TaP2 (tantalum diphosphide) (space group C2/m, #12); DFT-LDA (remark: doubtful: it includes the strain energy of another functional's geometry); formation energy: -0.77 eV per atom
A15 Mo3Ge; DFT (PBEsol) (remark: doubtful: it includes the strain energy of another functional's geometry); formation energy: -0.20 eV per atom [experiment: formation enthalpy = -21 kJ/mol, or -0.0544 eV/atom]